DFT-LDA run on Ti₃GeS₄Se₄, sheet (remark: doubtful: it includes the strain energy of another functional's geometry) finished: energy of mixing from TiSSe and GeSSe as such sheets = 26.91 meV/atom